First-principles data

1. tetragonal Hg$_2$Cd$_2$MgSe$_5$ (#119): hybrid DFT (HSE06) a-axis length 4.331 Å, c-axis lattice parameter 30.54 Å, volumetric mass density 6.060 g/cc, ⟨d$_{NN}$⟩ 2.640 Å
2. rhombohedral PtSn$_3$S$_7$Te (#160), uniaxial strain ∥ [0001]: +1%: hybrid DFT (HSE06) a-axis length 7.549 Å, c-axis lattice parameter 17.75 Å, volumetric mass density 5.136 g/cc, ⟨d$_{NN}$⟩ 2.492 Å, shortest Sn–X distance (X in the first shell) 2.564 Å, d$_{max}$ from Sn to its first coordination shell 2.857 Å
3. tetragonal ZnPt$_3$Sc$_4$ (#123), ε$_{biax}$ = -1.6% in the (001) plane: DFT (r2SCAN) a-axis length 3.282 Å, c-axis lattice parameter 13.11 Å, volumetric mass density 9.768 g/cc, ⟨d$_{NN}$⟩ 2.829 Å, shortest Sc–X distance (X in the first shell) 2.816 Å, d$_{max}$ from Sc to its first coordination shell 3.374 Å
4. monoclinic ordered Sn$_{0.5}$Ge$_{0.5}$Se (#12), uniaxial strain ∥ [0001]: +1%: DFT (r2SCAN) a-axis length 7.090 Å, length of lattice vector b 4.096 Å, c-axis lattice parameter 7.209 Å, volumetric mass density 5.864 g/cc, ⟨d$_{NN}$⟩ 2.879 Å, shortest Sn–X distance (X in the first shell) 2.983 Å
5. tetragonal CoV$_5$Si$_2$ (#115): DFT (r2SCAN) a-axis length 4.604 Å, c-axis lattice parameter 4.631 Å, volumetric mass density 6.257 g/cc, ⟨d$_{NN}$⟩ 2.372 Å
6. rhombohedral SrHg$_4$As$_2$ (#166), uniaxial strain ∥ [11$\bar{2}$0]: -1.6%: DFT (r2SCAN) a-axis length 5.054 Å, c-axis lattice parameter 24.56 Å, volumetric mass density 9.675 g/cc, ⟨d$_{NN}$⟩ 2.926 Å, shortest As–X distance (X in the first shell) 2.837 Å, d$_{max}$ from As to its first coordination shell 3.616 Å
7. Ba3SrNb2O9 (P-3m1), +2.4% uniaxial strain along [11-20]: DFT (r2SCAN) a-axis length 5.976 Å, c-axis lattice parameter 7.560 Å, volumetric mass density 5.810 g/cc, ⟨d$_{NN}$⟩ 2.171 Å, shortest Nb–X distance (X in the first shell) 1.889 Å, d$_{max}$ from Nb to its first coordination shell 1.901 Å
8. Cu2CdGeSe2Te2 (Fmm2), -0.8% uniaxial strain along [100]: DFT (r2SCAN) a-axis length 8.381 Å, length of lattice vector b 8.493 Å, c-axis lattice parameter 11.58 Å, volumetric mass density 5.844 g/cc, ⟨d$_{NN}$⟩ 2.497 Å, shortest Te–X distance (X in the first shell) 2.553 Å
9. monoclinic calcium pyrotantalate (#12): hybrid DFT (HSE06) a-axis length 6.684 Å, length of lattice vector b 9.772 Å, c-axis lattice parameter 5.544 Å, volumetric mass density 5.172 g/cc, ⟨d$_{NN}$⟩ 1.942 Å, lattice angle β of the conventional cell 100.7 degrees
10. trigonal Al$_2$Ni$_3$PdHf$_2$ (#156), uniaxial strain ∥ [11$\bar{2}$0]: -1.5%: DFT (r2SCAN) a-axis length 4.100 Å, c-axis lattice parameter 8.191 Å, volumetric mass density 9.760 g/cc, ⟨d$_{NN}$⟩ 2.491 Å, shortest Al–X distance (X in the first shell) 2.419 Å, d$_{max}$ from Al to its first coordination shell 2.530 Å
11. SrCd5Bi4 (P-3m1), +1% uniaxial strain along [11-20]: DFT (r2SCAN) a-axis length 4.750 Å, c-axis lattice parameter 15.81 Å, volumetric mass density 7.922 g/cc, ⟨d$_{NN}$⟩ 3.047 Å, shortest Cd–X distance (X in the first shell) 2.973 Å, d$_{max}$ from Cd to its first coordination shell 3.374 Å
12. BaYRe4P4 (P4/mmm), at 3 GPa: DFT (r2SCAN) a-axis length 4.100 Å, c-axis lattice parameter 10.78 Å, volumetric mass density 10.04 g/cc, ⟨d$_{NN}$⟩ 2.535 Å, avg. NN distance at the Re site (4 neighbors) 2.352 Å